First-principles data

## CrLiK₂Cl₆ [P-3m1]
r2SCAN+U results
net moment: 0.00 μB/atom